Simulation summary

Calculations on rhombohedral perovskite AlBiO3 with r2SCAN yield a lowest optical phonon frequency at Γ (imaginary shown as negative) of 76.57 cm⁻¹. With rev-vdW-DF2, we obtain for LiO3P (No. 160) a lowest optical phonon frequency at Γ (imaginary shown as negative) of -53.21 cm⁻¹. Calculations on NaSbTe2 (No. 166) (+1.2% uniaxial deformation along [0001]) with PBEsol yield a lowest optical phonon frequency at Γ (imaginary shown as negative) of 83.81 cm⁻¹. Calculations on FeSi-type CoSi with PBE yield a lowest optical phonon frequency at Γ (imaginary shown as negative) of 187.6 cm⁻¹. Calculations on ordered Si0.5Ge0.5 (No. 186) ((0001) biaxial strain, ε∥ = -4.5%, ε⊥ = 0) with Tersoff (force field) yield a lowest optical phonon frequency at Γ (imaginary shown as negative) of 77.95 cm⁻¹. With AM05, we obtain for Li2CO3 (P63/mcm) a lowest optical phonon frequency at Γ (imaginary shown as negative) of 141.2 cm⁻¹. With MACE-MPA-0 (machine-learned potential), we obtain for CdGe2O4Zn (No. 6) a lowest optical phonon frequency at Γ (imaginary shown as negative) of -71.42 cm⁻¹. With EAM (force field), we obtain for ordered W0.5Mo0.5 (No. 65) ((100) plane strained biaxially by -2%) a lowest optical phonon frequency at Γ (imaginary shown as negative) of 157.2 cm⁻¹. Calculations on C40 CrSi2 (+2.4% uniaxial deformation along [0001]) with PBEsol yield a lowest optical phonon frequency at Γ (imaginary shown as negative) of 203.7 cm⁻¹. With PBE, we obtain for AsGaInP (No. 25) ((100) plane strained biaxially by +0.5%) a lowest optical phonon frequency at Γ (imaginary shown as negative) of 61.55 cm⁻¹. With PBEsol, we obtain for cuprite (Cu2O) a lowest optical phonon frequency at Γ (imaginary shown as negative) of 65.73 cm⁻¹. Calculations on BAlAsSb (P3m1) with PET-OMat-S (machine-learned potential) yield a lowest optical phonon frequency at Γ (imaginary shown as negative) of 73.58 cm⁻¹. With PBEsol, we obtain for ordered Ge0.125Si0.875C (No. 156) a lowest optical phonon frequency at Γ (imaginary shown as negative) of 94.85 cm⁻¹, an ε∞ (isotropic average) of 7.295, a long-wavelength index of refraction (isotropic average) of 2.701 and a birefringence (ne − no) of 0.062. Calculations on a sheet of FeS with PBEsol yield a lowest optical phonon frequency at Γ (imaginary shown as negative) of 261.2 cm⁻¹. Calculations on BrCa2ClH2 (No. 99) ((001) plane strained biaxially by -2%) with PBE+D3(BJ) yield a lowest optical phonon frequency at Γ (imaginary shown as negative) of 104.1 cm⁻¹ and an ε∞ (isotropic average) of 3.931. Calculations on AuCa6N2Si (No. 225) with MACE-MPA-0 (machine-learned potential) yield a lowest optical phonon frequency at Γ (imaginary shown as negative) of 16.95 cm⁻¹.